Simulation summary

amorphous InGaZnO_x (In/Ga/Zn molar ratio 2/3/1), O atom (neighbours Ga at 1.85 Å (which has 4 O), Ga at 1.86 Å (4 O), Zn at 2.01 Å (4 O)), melt-quench model no. 5, without defects, 1 eV smearing, energy calibration from the experimental ZnO peak position
functional: r2SCAN with a full core hole
remark: such values missed their lab check; a learned potential made the glass
O K-edge absorption threshold (taken at a cross-section of 0.25 Mb): 532.45 eV
O K-edge XAS intensity-weighted average energy (IWAE, 528–548 eV): 538.66 eV
energy position of peak 1 of 2 in the O K-edge X-ray absorption near-edge structure: 534.9 eV
position of the 2nd of 2 oxygen K-edge absorption peaks: 537.4 eV

W (space group Im-3m, no. 229), Nb randomly substituted for W, concentration of 25.0 per 100 host sites
functional: PBEsol
closest Nb···Nb contact: 2.73 Å
closest Nb···W contact: 2.69 Å
closest W···W contact: 2.68 Å

the reaction TaCp(CO)3* → TaCp(CO)2* + CO* on N-terminated ε-TaN(10-11)
functional: harmonic transition-state theory on RPBE//rev-vdW-DF2
remark: a pose with a barely broken bond is lower; the saddle has no imaginary mode on a rigid slab; an earlier saddle may be higher
300 °C reverse rate constant per site at unit coverages, log10(k/s⁻¹): 7.3

amorphous Ga2O3, Ga atom (bonded to 4 O; 2.62 Å from the defect) at an O vacancy holding one H (charge +1; as H on metal; the missing O was bonded to 3 Ga; nearest metals Ga at 1.9 Å, Ga at 2.2 Å, Ga at 2.6 Å, Ga at 2.7 Å and Ga at 2.9 Å)
functional: r2SCAN
remark: not checked against measurements; a learned potential made the glass; without the cell's charged background, about 0.2 eV higher per unit of positive charge; with the core hole its sign may differ
Ga 1s binding energy shift in the initial-state approximation, relative to the Ga mean in the pristine film: 0.53 eV
defect-induced initial-state shift in the Ga 1s binding energy of the same atom: 0.33 eV

TiO$_{2}$(101) (anatase, clean surface), F atom (bonded to Xe) of intact adsorbed XeF2, 0.86 nm⁻² coverage
functional: r2SCAN+rVV10
remark: at best metastable, as a reacted form is lower
interatomic distance between bonded F and Xe atoms: 1.96 Å
Δz above the uppermost heavy atom of the adsorbate-free surface: 3.4 Å

amorphous NbN with one added B atom, relaxed from the largest voids, site-averaged
functional: PBEsol on r2SCAN geometries
remark: not checked against measurements; a learned potential made the glass
E$_{sol}$ (ref. bulk B): 0.14 eV

SiH$_{3}$ adsorbed on the Cl-precovered (8.1 nm⁻²), Si-terminated (112) surface of tetragonal MoSi$_{2}$, 1.24 nm² surface supercell
functional: rev-vdW-DF2
remark: the surface itself rearranges; the layer rearranges into a higher form than its reference, and a lower one may exist; the layer has a lower arrangement that the search missed; may include a further rebuilding of the surface
Bader charge on the adsorbate (net): -0.20 e
ΔΦ (after minus before adsorption): 0.04 eV
wavenumber of the stiffest harmonic adsorbate mode: 2222 cm⁻¹

alpha-GaN, Li-Zn pair (LiGa–ZnGa), spin magnetic moments of 2 and 1 μB in charge states +1 and 0, respectively
functional: r2SCAN
remark: the spin is unsure; such barriers missed their lab check, and real ones can be far lower
classical e⁻ capture barrier (CCD curve crossing, q$_{initial}$ = +1): 0.58 eV

intermetallic Ni$_{2}$Al$_{3}$ (space group P-3m1, no. 164), V_Al–S complex, lowest-energy Al site
functional: r2SCAN+rVV10 on rescaled r2SCAN geometries
remark: not checked against measurements; the lowest interstitial has a host atom off its site, which may take a high barrier to reach; in the undisturbed crystal it would dissolve less, bind to vacancies more strongly and perhaps move faster; includes the vacancy's move to another kind of site
common logarithm of the vacancy content per matrix atom that puts half of the S in S–vacancy complexes at 100 °C: -41.6
common logarithm of the vacancy content per matrix atom that puts half of the S in S–vacancy complexes at 400 °C: -23.3
common logarithm of the vacancy content per matrix atom that puts half of the S in S–vacancy complexes at 800 °C: -14.8

Al(N(CH3)2)2(acac) adsorbed on Al-terminated NiAl(100), acac: acetylacetonate
functional: rev-vdW-DF2
maximum C–O bond distance in the adsorbate: 1.49 Å
maximum Al–N bond distance in the adsorbate: 2.09 Å
maximum C–N bond distance in the adsorbate: 1.48 Å

hexagonal GeO$_{2}$, H-H pair ($\mathrm{H_{i}}$–$\mathrm{H_{i}}$), charge 0, C2 symmetry, local vibrational mode: the 2nd highest of 5, a rattling of H2 mixed with its rotation, which is far from harmonic, in a phonon gap
functional: RPBE at r2SCAN's lattice
remark: its lab check passed, but had no case like this
harmonic wavenumber ν̃: 753 cm⁻¹

otherwise H-terminated Si(001)-2×1, band of the bend of GeH bonded to three Si (2 modes per cell) at the reacting site after the step H2O(g) → OH* + H* (at the two atoms of one dimer (bare Si and bare Ge)), 2.4 nm² supercell
functional: r2SCAN+rVV10
remark: the product may have lower forms
intensity-weighted mean harmonic frequency: 558 cm⁻¹
harmonic frequency with H replaced by D: 399 cm⁻¹

bare hexagonal La$_{2}$O$_{3}$(0001) surface, surface O atom (bonded to 4 La; 1.1 Å below the adsorbate-free surface's top heavy atom) beside reacted SiHCl3 (split into Cl2HSi (on La and O) and Cl (on La)), 0.83 nm⁻² coverage
functional: r2SCAN on r2SCAN+rVV10 geometries
remark: other products may be lower
atoms-in-molecules (AIM) charge on O in the ground state: -1.35 e

rhombohedral AlLaO$_{3}$, Ca-H pair ($\mathrm{Ca_{La}}$–$\mathrm{H_{i}}$), charge 0, atom: O with 1 H at 0.99 Å, 2 Al at 1.95 to 2.05 Å and 3 La at 2.55 to 2.94 Å, 1.0 Å from the defect
functional: r2SCAN
QTAIM atomic charge of O in the ground state: -1.50 e
defect-induced change in the Bader charge on oxygen: 0.05 e

adsorbed cyclo-CCH$_{2}$CH$_{2}$CHCHCHCH$_{2}$CH on the (100) surface of iridium
functional: r2SCAN+rVV10//rev-vdW-DF2
remark: the same calculation in rev-vdW-DF2 missed its lab check
E$_{f}$ (vs. CH$_{4}$(g), H$_{2}$(g)): 6.40 eV

an interstitial O2 molecule in amorphous In-Ga oxide (In:Ga = 1:5), at a site beside a void where it rests at charge 0 as a triplet O2 molecule, with O bonded to no metal, and O bonded to no metal
functional: r2SCAN
remark: a learned potential made the glass; not checked against measurements, and a related check on crystals missed; one site in one model
(-2/0) thermodynamic transition level below the conduction band edge: 0.57 eV
(-1/0) thermodynamic transition level below the conduction band edge: 0.29 eV
(-2/-1) thermodynamic transition level below the conduction band edge: 0.86 eV

monoclinic (P21/c) ZrO2 with Sr on 6.25% of the cation sites and compensating vacancies on 3.12% of the O sites, clamped to the polar phase's (001) plane at 0% biaxial strain, in its own lowest orientation, one quasi-random Zr30Sr2O62 cell
functional: r2SCAN+rVV10
remark: not checked against measurements
energy referenced to the polar Pca21 film: 9.2 meV per formula unit

gas-phase reaction RuCl₃I + HI → RuCl₂I₂ + HCl
functional: ωB97M-V//ωB97X-D3(BJ)
remark: this method missed its lab check on transition metals' reaction enthalpies; a ground state's spin is unsure
enthalpy change from reactants to products at 298 K: -32.7 kJ/mol
molar Gibbs energy change on reaction at 100 °C and a pressure of 1 bar: -31.6 kJ/mol
molar Gibbs energy change on reaction at 200 °C and a pressure of 1 bar: -31.1 kJ/mol
molar Gibbs energy change on reaction at 300 °C and a pressure of 1 bar: -30.5 kJ/mol
molar Gibbs energy change on reaction at 400 °C and a pressure of 1 bar: -29.8 kJ/mol

wurtzite AlN (space group P63mc), Ag on Al's site, charge +1, spin 3/2, about C3v symmetry, nucleus: Al with 4 N at 1.87 to 1.89 Å, 3.17 Å from the atom with the most spin, mean of 6 alike
functional: r2SCAN on HSE06 geometries
remark: the isotropic part lacks core polarization
a$_{iso}$(²⁷Al): -5.17 MHz
b(²⁷Al) = (A$_{∥}$ − A$_{iso}$)/2: 0.43 MHz

hafnium carbide (HfC) (space group Fm-3m, no. 225), vacancy-assisted La migration, occupying the Hf lattice site, associated with a missing Hf atom
functional: PBEsol on r2SCAN geometries
remark: not checked against measurements
E$_{b}$(solute–vacancy), with E$_{b}$ > 0 for attraction: 2.90 eV

an intermediate of the gas-phase silylation IrCl(CO)3 + SiHCl3 → Ir(SiCl3)(CO)3 + HCl, singlet, whose only reacting bonds are the old Ir-Cl and the new Ir-Si
functional: r2SCAN-D4//ωB97X-D3(BJ)
remark: not checked against measurements
enthalpy relative to the separated reactants at 298 K: -67.1 kJ/mol

4H-CSi, B-vacancy pair (BC–VSi), at the hexagonal Si site and the quasi-cubic C site, total magnetic moment 1 μB (charge +2) and 0 μB (charge +1), metastable state of charge +1
functional: DD-r2SCAN
remark: it has rearranged away from the named sites; a lower state was found; one charge is never the lowest (negative U); the same atoms are lower as another defect; such values missed their lab check
spectral width of the emission at T = 0 K (e⁻ capture, initial q = +2): 0.40 eV
emission FWHM at 0 K for hole capture in charge state +1: 0.32 eV

amorphous InGaZnO_x (In/Ga/Zn molar ratio 1/4/1), In atom (bonded to 5 O at 2.06 to 2.26 Å), pristine structure from quench run 5
functional: HSE06 on r2SCAN geometries
remark: such values missed their lab check, which had only other elements; a learned potential made the glass
¹¹⁵In C_Q: 337 MHz

hydroxylated rutile SnO2(110), with 4.7 terminal OH and 4.7 bridging OH per nm², etch step *Sn + *OH + HCl(g) + H2O(g) → *Sn-Cl + H2O(g) + H2O(g) (HCl turning OH into H2O, with H2O as the proton's relay), 1.29 nm² supercell
functional: rev-vdW-DF2//r2SCAN+rVV10
remark: not checked against measurements; a barrierless path may exist; sensitive to the slab's thickness
ΔE‡ measured from the separated reactants: -0.41 eV
reverse activation energy relative to the adsorbed products: 0.80 eV
effective activation energy E$_{a}$,eff (largest rise from any state to any subsequent state, desorption included): 0.86 eV